Compound  Space group  System  Method  Result
hexagonal cadmium selenide  -  uniaxial [11-20] strain of -0.75%  bond-order (force field)  strain energy 0.295 meV/atom; uniaxial stress (tension positive) -0.475 GPa
BSi<sub>2</sub>As  I-42d  (001) in-plane biaxial strain of +1.5%  PET-MAD-S 1.6+D3(BJ) (machine-learned potential)  strain energy 4.159 meV/atom; half-trace of the in-plane stress tensor (compression negative) 2.751 GPa